DFT results

At the v2-sregTM level, VAg3F8 (space group C222, No. 21) shows an electronic DOS in a window of about ±0.4 eV centered on the Fermi energy of 0.550 states/eV per atom.

According to HSE06, Ba2GeTe5 (space group Cm, No. 8) has an electronic DOS in a window of about ±0.4 eV centered on the Fermi energy of 0.088 states/eV per atom.

According to PBEsol, Pd4LiSr2Sb3 (space group P-4m2, No. 115) has an electronic DOS in a window of about ±0.4 eV centered on the Fermi energy of 0.438 states/eV per atom.

At the r2SCAN+D3(BJ) level, Ta on the Zr site (Ta_{Zr}) in MoZrS2Te2 (space group Cm, No. 8) (x_Ta = 25%) shows an electronic DOS in a window of about ±0.4 eV centered on the Fermi energy of 0.573 states/eV per atom.

At the HSE06+D3(BJ) level, Bi on the Te site (Bi_{Te}) (site 5 of 7) in Zr3HfSeTe7 (space group Pm, No. 6) (substitution level 1/14) shows an electronic DOS in a window of about ±0.4 eV centered on the Fermi energy of 0.196 states/eV per atom.

According to r2SCAN+SOC, Zr on the Hf site (Zr_{Hf}) (11-fold site) in Hf2Ge (space group P-62m, No. 189) (substitution level 1/18) has an electronic DOS in a window of about ±0.4 eV centered on the Fermi energy of 0.470 states/eV per atom.

At the HSE06 level, Ge on the Al site (Ge_{Al}) (10-fold site) in Al8Mn4La (space group C2/m, No. 12) (substitution level 1/16) (remark: not the ground state) shows an electronic DOS in a window of about ±0.4 eV centered on the Fermi energy of 0.341 states/eV per atom, a spin polarization near EF of -31.98 %, a total magnetization of the cell of 28.58 μ_B and a maximum spin magnetic moment on a single atom of 3.954 μ_B.

At the SCAN+rVV10 level, 6R-tantalum diselenide shows an electronic DOS in a window of about ±0.4 eV centered on the Fermi energy of 0.531 states/eV per atom.

According to HSE12s, Hf6BGe2 (space group P31m, No. 157) has an electronic DOS in a window of about ±0.4 eV centered on the Fermi energy of 0.443 states/eV per atom.

At the HSE06 level, neutral C in an interstitial position (C_{i}) in In8NiMg2 (space group P4/mmm, No. 123) (33 atoms per supercell) shows an electronic DOS in a window of about ±0.4 eV centered on the Fermi energy of 0.349 states/eV per atom.

At the r2SCAN level, Te on the Se site (Te_{Se}) in Pb3Zr5Se (space group P63/mcm, No. 193) (substitution level 1/4) shows an electronic DOS in a window of about ±0.4 eV centered on the Fermi energy of 0.469 states/eV per atom.

According to HISS, Ca3Ta3WN7Cl (space group Cm) (middle pair) has an electronic DOS in a window of about ±0.4 eV centered on the Fermi energy of 0.082 states/eV per atom.

According to HSE06, La substituting for Mo in MoIr3 (space group P63/mmc) (1 in 6) has an electronic DOS in a window of about ±0.4 eV centered on the Fermi energy of 0.443 states/eV per atom.

At the r2SCAN level, a neutral In monovacancy (V_{In}) (site 3 of 3) in AlIn3N3As (space group Pm, No. 6) (32 atoms per supercell) shows an electronic DOS in a window of about ±0.4 eV centered on the Fermi energy of 0.195 states/eV per atom.

At the PBEsol level, Cd substituting for Au in Zr2AuAg (space group I4/mmm) (1 in 8) shows an electronic DOS in a window of about ±0.4 eV centered on the Fermi energy of 0.915 states/eV per atom.

At the r2SCAN+D3(BJ) level, K on the Cs site (K_{Cs}) in CsF2 (space group I4/mmm, No. 139) (x_K = 20%) shows an electronic DOS in a window of about ±0.4 eV centered on the Fermi energy of 0.625 states/eV per atom.